Ta4Te5S3 in Pm / rev-vdW-DF2 (remark: doubtful: the reference from which the result counts may be unsound) / enthalpy of mixing ΔH$_{mix}$ from the R3m end members TaS$_2$ and TaTe$_2$ 5.039 meV atom⁻¹